Crystal, Space group, Case, Theory, Result
Ta3RhFe2Al3, P-62m, at the lattice parameters of Hf3RhFe2Al3, MACE-MPA-0 (machine-learned potential), elastic stiffness constant C11 179.2 GPa; elastic stiffness constant C12 84.53 GPa; elastic stiffness constant C13 121.3 GPa; elastic stiffness constant C33 111.3 GPa; elastic stiffness constant C44 86.03 GPa
Ir2TiGa, Fm-3m, -, PET-MAD-S 1.6 (machine-learned potential), elastic stiffness constant C11 117.8 GPa; elastic stiffness constant C12 262.1 GPa; elastic stiffness constant C44 103.4 GPa
ZrNbF6, Fm-3m, -, SevenNet-0 (machine-learned potential), elastic stiffness constant C11 235.5 GPa; elastic stiffness constant C12 31.46 GPa; elastic stiffness constant C44 -23.58 GPa
Na2ZnSnCl6, R3, -, PET-OMat-S (machine-learned potential), elastic stiffness constant C11 27.68 GPa; elastic stiffness constant C12 22.61 GPa; elastic stiffness constant C13 10.72 GPa; elastic stiffness constant C33 20.29 GPa; elastic stiffness constant C44 -12.60 GPa